Relaxed structures from a DFT study of Cu on Si's site at the C core of the Frank partial of vacancy type in SiC (P63mc)

They can include metastable forms and reference structures, such as a clean host or a free molecule. Learned potentials proposed many of the starting structures, and made any amorphous part.

The defect in the dipole's cell (C360CuSi359, net moment 1 μB), relaxed in r2SCAN:
720
Lattice="15.9459 -19.0004 0.0069 16.0182 19.0004 0.1043 0 0 12.3107" pbc="T T T"
Si 21.268 -10.878 0.046
C 15.936 -9.075 0.033
Si 10.659 -5.593 0.023
C 21.251 -8.99 0.053
Si 19.472 -8.431 0.05
C 14.193 -6.49 0.052
C 19.478 -6.543 0.073
Si 15.978 -5.929 0.07
Si 21.233 -5.861 0.075
C 16.023 -4.058 0.105
C 21.249 -3.995 0.095
C 10.701 -3.735 0.075
Si 17.787 -3.435 0.11
Si 12.531 -3.329 0.108
C 17.861 -1.562 0.149
Cu 9.077 1.16 0.135
C 9.023 3.064 0.11
Si 10.735 3.799 0.137
Si 21.247 3.986 0.145
Si 16.029 4.059 0.147
C 10.71 5.652 0.108
Si 7.129 5.763 0.069
C 21.276 5.847 0.106
C 16.011 5.933 0.119
Si 12.465 6.397 0.113
Si 17.771 6.57 0.113
C 7.129 7.67 0.064
C 12.475 8.272 0.093
C 17.769 8.462 0.09
Si 10.663 8.694 0.084
Si 15.993 9.081 0.089
C 10.665 10.575 0.065
C 12.624 -1.501 0.187
Si 16.118 -0.932 0.158
Si 21.352 -0.913 0.15
Si 10.885 -0.819 0.235
C 11.007 0.944 0.209
C 16.114 0.933 0.187
Si 14.375 1.555 0.194
Si 19.533 1.551 0.219
C 14.292 3.416 0.153
C 19.491 3.421 0.153
C 21.271 0.916 0.302
Si 6.398 0.276 1.277
C 25.259 0.46 1.346
C 7.993 -3.362 1.427
C 2.635 -2.902 1.449
Si 4.467 -2.314 1.427
C 4.526 -0.356 1.362
Si 0.798 0.325 1.43
C 16.79 -16.753 1.473
C 18.624 -14.2 1.524
C 13.236 -14.04 1.503
Si 15.035 -13.49 1.516
C 15.044 -11.572 1.545
C 9.732 -11.105 1.52
Si 13.288 -10.827 1.538
C 7.944 -8.399 1.505
Si 11.515 -8.157 1.542
C 6.16 -5.694 1.482
Si 7.967 -5.257 1.47
Si 24.224 -1.102 1.54
C 30.9 -0.305 1.54
Si 27.188 0.531 1.48
C 6.369 2.293 1.497
Si 2.674 2.879 1.475
Si 20.414 -13.515 1.552
C 20.405 -11.584 1.576
Si 18.611 -10.995 1.564
C 18.598 -9.094 1.583
C 13.267 -8.935 1.557
C 23.924 -8.736 1.602
Si 16.829 -8.456 1.579
Si 22.117 -8.299 1.597
C 16.841 -6.567 1.605
C 22.116 -6.431 1.611
C 11.519 -6.277 1.562
Si 18.607 -5.934 1.614
Si 13.336 -5.834 1.593
Si 23.864 -5.706 1.601
C 18.641 -4.061 1.642
C 13.388 -3.983 1.637
C 23.841 -3.886 1.598
Si 15.171 -3.415 1.647
Si 20.391 -3.402 1.642
Si 9.812 -3.048 1.62
Si 25.495 -2.972 1.593
C 29.112 -2.93 1.568
C 27.368 2.519 1.564
Si 29.191 3.025 1.577
Si 8.077 3.33 1.612
Si 23.877 3.796 1.577
C 8.026 5.255 1.633
C 23.934 5.642 1.589
Si 25.755 5.998 1.603
Si 9.779 6.117 1.64
Si 20.414 6.504 1.643
C 9.798 8 1.627
Si 7.983 8.386 1.607
C 15.126 8.427 1.632
C 20.418 8.385 1.622
Si 23.994 8.713 1.611
Si 13.333 8.951 1.629
Si 18.655 9.073 1.625
C 13.322 10.85 1.608
C 18.641 10.971 1.606
Si 11.512 11.306 1.602
Si 22.199 11.4 1.605
Si 16.859 11.633 1.604
C 11.497 13.222 1.59
C 16.843 13.557 1.584
Si 13.219 14.092 1.582
Si 18.64 14.17 1.58
Si 14.975 16.756 1.557
C 15.25 -1.549 1.69
C 20.482 -1.542 1.682
Si 13.514 -0.911 1.707
Si 18.721 -0.936 1.691
C 13.523 0.933 1.729
C 18.687 0.929 1.747
Si 11.765 1.527 1.748
Si 16.949 1.563 1.724
C 11.673 3.343 1.689
C 16.893 3.44 1.689
C 22.092 3.357 1.688
Si 13.405 3.996 1.686
Si 18.639 4.054 1.687
C 13.374 5.85 1.657
C 18.641 5.93 1.656
Si 15.126 6.54 1.654
C 9.871 -1.21 1.823
Si 22.164 1.512 1.879
C 8.701 -0.282 2.265
C 7.275 -0.664 2.655
Si 24.478 1.273 2.832
Si 7.147 -2.585 2.922
Si 3.574 0.307 2.929
C 14.045 -16.693 3.007
Si 15.879 -16.098 3.017
Si 12.384 -13.301 3.046
Si 8.847 -7.864 3.045
C 8.832 -5.968 3.026
Si 5.3 -4.975 3.013
C 5.323 -3.042 2.978
C 1.727 -0.326 2.959
C 28.063 -0.269 3.042
C 3.595 2.238 3.007
Si 5.414 2.918 3.035
C 15.918 -14.174 3.05
Si 17.718 -13.556 3.066
C 17.72 -11.637 3.096
C 12.385 -11.388 3.073
Si 15.945 -10.97 3.089
Si 21.265 -10.877 3.125
Si 10.638 -10.577 3.063
C 15.936 -9.075 3.11
C 21.25 -8.989 3.131
C 10.601 -8.687 3.074
Si 14.178 -8.368 3.103
Si 19.472 -8.43 3.128
Si 24.799 -8.033 3.141
C 14.193 -6.49 3.129
C 19.478 -6.543 3.15
C 24.8 -6.162 3.139
Si 15.979 -5.928 3.146
Si 10.66 -5.588 3.102
Si 26.522 -5.262 3.135
Si 22.988 -3.313 3.137
C 26.493 -3.332 3.129
Si 28.16 -2.33 3.102
C 23.15 -1.417 3.111
Si 29.965 0.356 3.076
C 24.699 3.09 3.094
Si 26.545 3.322 3.113
C 5.387 4.878 3.086
C 26.603 5.243 3.137
Si 7.119 5.766 3.148
Si 23.074 6.323 3.14
C 7.125 7.672 3.149
C 23.077 8.197 3.148
C 10.665 10.573 3.143
C 21.302 10.837 3.147
C 15.976 10.983 3.147
Si 14.176 11.557 3.143
Si 19.534 11.576 3.144
C 14.149 13.498 3.124
C 19.519 13.492 3.124
Si 15.93 14.188 3.12
C 15.907 16.118 3.099
Si 17.731 16.749 3.089
Si 21.233 -5.862 3.153
C 16.023 -4.057 3.18
C 21.249 -3.996 3.172
C 10.705 -3.725 3.155
Si 17.787 -3.435 3.186
Si 12.541 -3.339 3.182
C 17.858 -1.562 3.223
Si 16.114 -0.933 3.229
Si 21.352 -0.913 3.227
C 8.99 2.886 3.193
C 14.289 3.413 3.229
C 19.491 3.421 3.23
Si 10.735 3.763 3.218
Si 21.247 3.986 3.222
Si 16.028 4.057 3.224
C 10.691 5.62 3.189
C 21.276 5.847 3.183
C 16.01 5.931 3.197
Si 12.46 6.383 3.191
Si 17.77 6.569 3.191
C 12.47 8.262 3.171
C 17.769 8.462 3.168
Si 10.661 8.692 3.162
Si 21.321 8.947 3.158
Si 15.993 9.079 3.167
C 12.668 -1.511 3.257
Si 10.959 -0.865 3.31
C 11.019 0.922 3.333
C 16.104 0.932 3.257
Si 14.362 1.553 3.261
Si 19.533 1.551 3.295
C 21.271 0.916 3.379
Si 9.211 1.053 3.439
Si 6.332 0.214 4.325
C 4.487 -0.369 4.438
C 25.259 0.46 4.424
Si 7.97 -5.244 4.549
C 7.994 -3.341 4.497
C 2.624 -2.908 4.528
Si 4.45 -2.323 4.505
Si 0.794 0.324 4.508
C 16.788 -16.754 4.552
C 18.621 -14.2 4.602
C 13.236 -14.04 4.581
Si 15.035 -13.49 4.594
Si 20.409 -13.514 4.629
C 15.044 -11.572 4.623
C 9.731 -11.106 4.598
Si 18.609 -10.995 4.642
Si 13.288 -10.826 4.616
C 13.267 -8.934 4.634
C 7.944 -8.397 4.583
Si 11.515 -8.155 4.62
C 11.52 -6.274 4.639
C 6.162 -5.688 4.559
C 29.111 -2.931 4.646
Si 24.224 -1.102 4.617
C 30.898 -0.306 4.618
Si 27.188 0.531 4.558
C 6.352 2.28 4.562
C 27.368 2.519 4.642
Si 2.67 2.878 4.553
Si 14.974 16.755 4.635
C 20.402 -11.584 4.655
C 18.598 -9.094 4.66
C 23.926 -8.737 4.68
Si 16.829 -8.456 4.656
Si 22.118 -8.3 4.674
C 16.842 -6.566 4.681
C 22.116 -6.432 4.689
Si 18.607 -5.934 4.692
Si 13.338 -5.835 4.67
Si 23.865 -5.706 4.679
C 18.641 -4.061 4.718
C 13.393 -3.984 4.715
C 23.841 -3.886 4.676
Si 15.176 -3.417 4.725
Si 20.391 -3.402 4.719
Si 9.813 -3.018 4.691
Si 25.495 -2.972 4.671
Si 29.191 3.024 4.655
Si 8.041 3.316 4.707
Si 23.877 3.796 4.654
C 8.031 5.227 4.696
C 23.934 5.642 4.667
C 13.372 5.845 4.735
C 18.64 5.929 4.733
Si 25.755 5.998 4.681
Si 9.779 6.107 4.72
Si 15.126 6.538 4.732
Si 20.414 6.503 4.72
C 9.798 7.991 4.704
Si 7.983 8.385 4.684
C 15.124 8.425 4.71
C 20.417 8.385 4.701
Si 23.994 8.714 4.689
Si 13.331 8.946 4.706
Si 18.655 9.072 4.704
C 13.321 10.847 4.685
C 18.641 10.97 4.687
Si 11.512 11.305 4.679
Si 22.201 11.403 4.683
Si 16.858 11.632 4.683
C 11.497 13.221 4.667
C 16.84 13.554 4.663
Si 13.219 14.092 4.659
Si 18.636 14.166 4.658
C 15.264 -1.552 4.769
C 20.482 -1.542 4.759
Si 13.535 -0.914 4.792
Si 18.721 -0.936 4.766
C 13.55 0.928 4.816
C 18.685 0.928 4.821
Si 16.946 1.562 4.797
C 11.675 3.326 4.769
C 16.892 3.438 4.765
C 22.092 3.357 4.766
Si 13.407 3.993 4.764
Si 18.638 4.053 4.764
C 9.939 -1.18 4.887
Si 11.811 1.51 4.855
Si 22.164 1.512 4.956
C 8.761 -0.08 5.143
C 7.295 -0.572 5.692
Si 24.478 1.273 5.91
Si 7.18 -2.524 5.988
C 1.721 -0.327 6.04
Si 3.565 0.302 6.008
C 14.045 -16.693 6.086
Si 15.878 -16.099 6.096
C 15.917 -14.174 6.129
Si 17.716 -13.556 6.144
Si 12.384 -13.301 6.124
Si 10.638 -10.576 6.14
Si 8.848 -7.86 6.122
C 8.833 -5.961 6.103
Si 5.312 -4.958 6.09
C 5.346 -3.012 6.053
C 28.063 -0.269 6.12
C 3.591 2.234 6.084
Si 5.409 2.909 6.111
C 17.719 -11.637 6.174
C 12.385 -11.388 6.15
Si 15.944 -10.97 6.167
Si 21.266 -10.88 6.201
C 15.936 -9.075 6.188
C 21.252 -8.991 6.208
C 10.6 -8.686 6.151
Si 14.179 -8.369 6.18
Si 19.473 -8.432 6.205
Si 24.8 -8.032 6.218
C 14.195 -6.491 6.206
C 19.478 -6.543 6.228
C 24.801 -6.162 6.217
Si 15.98 -5.929 6.224
Si 21.233 -5.862 6.23
Si 10.661 -5.579 6.176
Si 26.522 -5.262 6.213
C 21.248 -3.996 6.25
C 10.706 -3.713 6.226
Si 22.987 -3.313 6.214
C 26.493 -3.332 6.207
Si 28.16 -2.33 6.18
C 23.149 -1.417 6.188
Si 29.965 0.356 6.155
C 24.699 3.09 6.172
Si 26.545 3.322 6.19
C 5.387 4.873 6.16
C 26.603 5.243 6.215
Si 7.122 5.755 6.221
Si 23.074 6.323 6.217
C 7.128 7.662 6.219
C 23.077 8.197 6.225
C 12.47 8.26 6.249
C 17.769 8.461 6.246
Si 10.661 8.69 6.239
Si 21.321 8.949 6.235
Si 15.992 9.079 6.245
C 10.665 10.571 6.22
C 21.303 10.839 6.224
C 15.975 10.982 6.225
Si 14.176 11.556 6.22
Si 19.538 11.581 6.221
C 14.148 13.497 6.202
C 19.528 13.501 6.2
Si 15.929 14.188 6.198
C 15.904 16.117 6.177
Si 17.728 16.747 6.168
C 16.026 -4.059 6.258
Si 17.789 -3.436 6.264
Si 12.545 -3.338 6.258
C 17.865 -1.563 6.301
C 12.684 -1.512 6.338
Si 16.124 -0.934 6.309
Si 21.351 -0.913 6.304
C 16.117 0.93 6.337
Si 14.381 1.552 6.345
C 8.99 2.873 6.273
C 14.292 3.412 6.307
C 19.49 3.42 6.307
Si 10.736 3.755 6.3
Si 21.247 3.986 6.3
Si 16.03 4.057 6.301
C 10.691 5.613 6.266
C 21.276 5.846 6.261
C 16.011 5.931 6.274
Si 12.46 6.381 6.269
Si 17.77 6.569 6.269
Si 10.976 -0.867 6.389
C 11.042 0.922 6.431
Si 19.532 1.55 6.371
C 21.27 0.916 6.455
Si 9.226 1.036 6.554
Si 6.356 0.234 7.391
C 4.499 -0.36 7.511
C 25.259 0.459 7.502
C 16.789 -16.754 7.631
C 6.166 -5.682 7.636
Si 7.971 -5.235 7.623
C 7.999 -3.326 7.571
C 2.631 -2.904 7.605
Si 4.46 -2.311 7.581
Si 0.797 0.323 7.589
Si 27.188 0.53 7.636
C 6.357 2.287 7.641
Si 2.672 2.877 7.633
C 18.622 -14.201 7.68
C 13.236 -14.04 7.658
Si 15.035 -13.49 7.672
Si 20.41 -13.516 7.707
C 15.044 -11.572 7.7
C 20.403 -11.585 7.731
C 9.731 -11.105 7.676
Si 18.609 -10.995 7.719
Si 13.288 -10.826 7.694
C 18.598 -9.094 7.738
C 13.267 -8.934 7.712
Si 16.829 -8.456 7.734
C 7.945 -8.396 7.659
Si 11.515 -8.156 7.695
C 11.521 -6.276 7.712
Si 13.339 -5.836 7.747
Si 25.495 -2.972 7.748
C 29.112 -2.93 7.724
Si 24.223 -1.102 7.695
C 30.899 -0.306 7.698
C 27.368 2.519 7.719
Si 29.191 3.024 7.733
Si 23.877 3.796 7.732
C 23.933 5.642 7.744
C 11.497 13.221 7.745
C 16.843 13.556 7.74
Si 13.219 14.092 7.737
Si 18.64 14.17 7.735
Si 14.975 16.756 7.714
C 23.925 -8.736 7.755
Si 22.118 -8.299 7.752
C 16.841 -6.566 7.76
C 22.116 -6.431 7.766
Si 18.607 -5.934 7.77
Si 23.864 -5.706 7.756
C 18.641 -4.061 7.798
C 13.396 -3.986 7.792
C 23.841 -3.886 7.754
Si 15.179 -3.418 7.803
Si 20.391 -3.402 7.797
Si 9.817 -3.016 7.768
C 15.274 -1.554 7.848
C 20.483 -1.542 7.838
Si 18.722 -0.937 7.847
Si 8.046 3.32 7.788
C 11.683 3.328 7.849
C 16.894 3.438 7.843
C 22.092 3.356 7.843
Si 13.413 3.995 7.843
Si 18.64 4.054 7.841
C 8.032 5.229 7.771
C 13.374 5.847 7.812
C 18.641 5.929 7.811
Si 25.755 5.998 7.758
Si 9.78 6.109 7.797
Si 15.127 6.539 7.809
Si 20.415 6.504 7.798
C 9.798 7.993 7.779
Si 7.983 8.386 7.758
C 15.125 8.426 7.788
C 20.418 8.386 7.778
Si 23.994 8.715 7.765
Si 13.331 8.947 7.784
Si 18.656 9.074 7.78
C 13.321 10.847 7.762
C 18.642 10.974 7.763
Si 11.512 11.306 7.756
Si 22.203 11.407 7.76
Si 16.859 11.633 7.76
Si 13.549 -0.915 7.872
C 13.569 0.928 7.897
C 18.69 0.927 7.901
Si 11.834 1.513 7.94
Si 16.952 1.562 7.878
C 9.944 -1.18 7.962
Si 22.163 1.512 8.034
C 8.769 -0.071 8.225
C 7.291 -0.56 8.774
Si 24.478 1.273 8.988
C 5.35 -3.01 9.13
Si 7.183 -2.52 9.065
C 1.735 -0.325 9.12
Si 3.587 0.306 9.088
C 14.046 -16.692 9.164
Si 15.879 -16.099 9.174
C 15.918 -14.174 9.206
Si 17.718 -13.556 9.222
Si 12.384 -13.301 9.202
C 12.385 -11.388 9.228
Si 15.945 -10.97 9.245
Si 10.638 -10.576 9.217
C 10.601 -8.685 9.228
Si 8.847 -7.861 9.198
C 8.833 -5.962 9.178
Si 10.664 -5.589 9.248
Si 5.314 -4.956 9.167
C 28.063 -0.269 9.198
Si 29.966 0.356 9.233
C 3.6 2.237 9.164
Si 5.419 2.913 9.191
C 24.698 3.09 9.25
C 5.39 4.876 9.238
Si 17.735 16.75 9.247
C 17.72 -11.637 9.251
Si 21.264 -10.876 9.277
C 15.936 -9.075 9.266
C 21.25 -8.989 9.286
Si 14.178 -8.368 9.259
Si 19.472 -8.43 9.283
Si 24.799 -8.032 9.296
C 14.193 -6.489 9.286
C 19.478 -6.542 9.306
C 24.8 -6.162 9.294
Si 15.979 -5.929 9.303
Si 21.233 -5.861 9.308
Si 26.522 -5.262 9.29
C 16.024 -4.058 9.339
C 21.249 -3.995 9.328
C 10.714 -3.73 9.294
Si 17.788 -3.436 9.344
Si 12.55 -3.342 9.335
Si 22.987 -3.313 9.292
C 26.493 -3.332 9.284
Si 28.16 -2.33 9.257
C 23.15 -1.417 9.266
C 9.003 2.887 9.349
Si 26.545 3.322 9.268
C 26.603 5.243 9.293
C 10.694 5.623 9.342
Si 7.119 5.771 9.292
C 21.276 5.847 9.339
Si 23.074 6.323 9.295
Si 12.463 6.386 9.347
Si 17.772 6.57 9.346
C 7.126 7.674 9.29
C 23.077 8.197 9.302
C 12.471 8.264 9.326
C 17.77 8.463 9.323
Si 10.662 8.693 9.316
Si 21.321 8.95 9.312
Si 15.994 9.081 9.322
C 10.665 10.574 9.296
C 21.304 10.84 9.3
C 15.976 10.984 9.302
Si 14.177 11.558 9.297
Si 19.539 11.582 9.298
C 14.15 13.499 9.279
C 19.53 13.504 9.278
Si 15.932 14.19 9.275
C 15.909 16.119 9.255
C 17.863 -1.563 9.383
C 12.694 -1.517 9.412
Si 16.121 -0.934 9.394
Si 21.352 -0.913 9.383
C 16.122 0.93 9.418
Si 14.388 1.553 9.428
C 14.296 3.414 9.385
C 19.49 3.42 9.385
Si 10.746 3.767 9.378
Si 21.247 3.986 9.378
Si 16.033 4.058 9.379
C 16.013 5.932 9.352
Si 10.995 -0.872 9.455
C 11.063 0.916 9.501
C 21.271 0.916 9.534
Si 19.533 1.55 9.451
Si 9.264 1.058 9.634
Si 6.392 0.255 10.477
C 8.002 -3.342 10.649
C 4.532 -0.359 10.601
C 25.259 0.46 10.58
C 16.792 -16.753 10.708
C 13.236 -14.04 10.736
Si 15.035 -13.49 10.749
C 7.944 -8.398 10.736
C 6.163 -5.686 10.713
Si 7.968 -5.246 10.7
C 2.639 -2.9 10.684
Si 4.472 -2.31 10.661
Si 0.801 0.325 10.666
Si 27.188 0.531 10.714
C 6.376 2.295 10.723
Si 2.675 2.878 10.71
C 18.625 -14.2 10.758
Si 20.415 -13.516 10.785
C 15.044 -11.572 10.778
C 20.405 -11.585 10.809
C 9.732 -11.105 10.753
Si 18.611 -10.995 10.797
Si 13.288 -10.826 10.771
C 18.598 -9.095 10.816
C 13.267 -8.935 10.79
C 23.924 -8.736 10.833
Si 16.829 -8.456 10.812
Si 22.117 -8.299 10.83
Si 11.515 -8.156 10.774
C 16.841 -6.567 10.838
C 22.115 -6.431 10.844
C 11.519 -6.276 10.792
Si 18.607 -5.934 10.848
Si 13.336 -5.833 10.828
Si 23.864 -5.706 10.834
C 23.841 -3.886 10.831
Si 9.828 -3.07 10.837
Si 25.495 -2.972 10.826
C 29.113 -2.93 10.801
Si 24.224 -1.102 10.773
C 30.902 -0.305 10.775
C 27.368 2.519 10.797
Si 29.191 3.025 10.811
Si 23.877 3.796 10.81
C 8.028 5.267 10.833
C 23.933 5.642 10.822
Si 25.755 5.998 10.836
Si 7.982 8.387 10.836
Si 23.994 8.714 10.843
C 13.322 10.85 10.839
C 18.643 10.975 10.841
Si 11.512 11.307 10.834
Si 22.201 11.404 10.838
Si 16.86 11.634 10.837
C 11.497 13.222 10.822
C 16.845 13.558 10.818
Si 13.219 14.093 10.814
Si 18.643 14.173 10.813
Si 14.976 16.757 10.791
C 18.641 -4.061 10.876
C 13.389 -3.983 10.876
Si 15.173 -3.416 10.884
Si 20.391 -3.402 10.875
C 15.257 -1.551 10.932
C 20.483 -1.542 10.916
Si 18.722 -0.936 10.926
C 11.688 3.344 10.922
Si 8.075 3.361 10.874
C 16.894 3.44 10.923
C 22.092 3.357 10.921
Si 13.414 4.002 10.919
Si 18.639 4.054 10.92
C 13.378 5.854 10.89
C 18.641 5.93 10.889
Si 9.783 6.123 10.873
Si 15.129 6.542 10.887
Si 20.415 6.504 10.875
C 9.799 8.003 10.855
C 15.127 8.428 10.865
C 20.418 8.386 10.855
Si 13.333 8.951 10.861
Si 18.656 9.075 10.858
C 9.942 -1.246 10.992
Si 13.524 -0.912 10.964
C 13.566 0.931 10.973
C 18.689 0.928 10.981
Si 11.829 1.53 11.013
Si 16.951 1.563 10.959
Si 22.164 1.512 11.112
C 8.814 -0.248 11.225
C 7.421 -0.578 11.842
Si 24.478 1.273 12.065
C 14.046 -16.692 12.24
Si 5.317 -4.959 12.246
C 5.361 -3.007 12.21
Si 7.206 -2.55 12.162
C 1.736 -0.324 12.196
Si 3.59 0.308 12.166
C 3.602 2.238 12.241
Si 15.879 -16.098 12.251
C 15.918 -14.174 12.283
Si 17.718 -13.556 12.299
Si 12.384 -13.301 12.279
C 17.72 -11.637 12.329
C 12.385 -11.388 12.306
Si 15.945 -10.97 12.322
Si 10.638 -10.577 12.295
C 10.601 -8.687 12.306
Si 14.178 -8.368 12.336
Si 8.846 -7.866 12.276
C 8.83 -5.971 12.256
Si 28.16 -2.33 12.335
C 23.15 -1.417 12.344
C 28.063 -0.269 12.275
Si 29.966 0.357 12.309
Si 5.424 2.912 12.269
C 24.698 3.09 12.327
Si 26.545 3.322 12.346
C 5.395 4.874 12.318
C 15.909 16.12 12.332
Si 17.736 16.751 12.323
Si 24.799 -8.032 12.374
C 24.8 -6.162 12.372
Si 26.522 -5.262 12.368
Si 22.987 -3.313 12.37
C 26.493 -3.332 12.362
C 26.603 5.243 12.37
Si 23.074 6.323 12.373
C 23.077 8.197 12.38
Si 21.321 8.948 12.39
C 21.303 10.837 12.378
C 15.976 10.985 12.38
Si 14.176 11.558 12.375
Si 19.539 11.581 12.376
C 14.15 13.499 12.356
C 19.531 13.504 12.356
Si 15.931 14.19 12.353
